Within r2SCAN on HSE06 geometries, a defect pair of a substitutional Al impurity at the Sn site and a substitutional Zn impurity at the Sn site in rutile tin(IV) oxide (P42/mnm) (charge -2, spin 1/2, about Cs symmetry, nucleus: Sn with 6 O at 1.99 to 2.12 Å, 3.67 Å from the atom with the most spin) is found to have a ∫(ρ↑ − ρ↓) dV over the atom's Voronoi cell of -0.001 electrons.
A surface F atom (bonded to Hf; 1.8 Å below the adsorbate-free surface's top heavy atom) beside intact adsorbed ZnEt2 on amorphous HfO2 with 6.7 F per nm² (coverage 0.84 per nm²) was studied in r2SCAN+rVV10 (remark: one small patch, and a learned potential made the glass; the surface is metastable, as it has a lower form; a bond of the surface opens), where its d_F-Hf equals 1.98 Å.
The Si-O pair (Si on Mo's site and interstitial O) in cubic molybdenum (Mo) (Im-3m) (108-atom host supercell) was studied in PBEsol on rescaled r2SCAN geometries (remark: not checked against measurements; the interaction reaches far, so further shells and periodic images may matter), where its Eb of the most stable configuration found (Eb > 0 for attraction) equals 0.822 eV.
Within LAK on r2SCAN geometries, a Ga atom (bonded to 4 O; 2.57 Å from the defect) at an O vacancy holding one H (charge +1; as H on metal; the missing O was bonded to 1 In and 2 Ga; nearest metals Ga at 1.6 Å, Ga at 2.8 Å, In at 2.8 Å, In at 2.9 Å and Zn at 3.2 Å) in amorphous In-Ga-Zn oxide (In:Ga:Zn = 1:2:1) (remark: such values missed their lab check; a learned potential made the glass) is found to have a ⁷¹Ga QCC (C_Q) of 26.4 MHz.